{"formula": "Mo transport along the (112̄1)/[11̄00] symmetric tilt grain boundary in hexagonal close-packed Ru", "xc": "r²SCAN", "remark": "this method missed its lab check", "energy of the segregated solute minus that at its most stable site in bulk Ru [eV]": -0.18}